{"formula": "CoCp2 adsorbed on bare bixbyite Y2O3(111)", "case": "coverage 0.52 per nm², intact", "xc": "r2SCAN+rVV10", "remark": "partly dissociated, with a bond stretched by over 18%", "min. d(C–Y), adsorbate C to surface Y [Å]": 2.76, "min. d(Co–O), adsorbate Co to surface O [Å]": 1.84, "largest Co-C bond length change, adsorbed minus free molecule [Å]": 2.442, "largest change in C-C bond length on adsorption [Å]": -0.049, "largest C-H bond length change, adsorbed minus free molecule [Å]": 0.046}